Calculated properties

H-terminated Si(111) with one H per top-layer Si atom, etch step (*Si)3SiH + NH3(g) → (*Si)2SiH(NH2) + *SiH (NH3 breaking the Si-Si back bond), A = 1.15 nm² per surface cell by transition-state theory on ωB97M-V//r2SCAN+rVV10 with a CCSD(T) cluster correction (remark: r2SCAN+rVV10 missed its lab check on barriers) → log10 of the reaction rate per free site (s⁻¹) from the gas at 1 Torr and 25 °C -28.5, log10 of the reaction rate per free site (s⁻¹) from the gas at 1 Torr and 250 °C -15.2, log10 of the reaction rate per free site (s⁻¹) from the gas at 1 Torr and 600 °C -8.0, log10 k_ads→TS (s⁻¹) at 25 °C, adsorbed state as reactant -21.7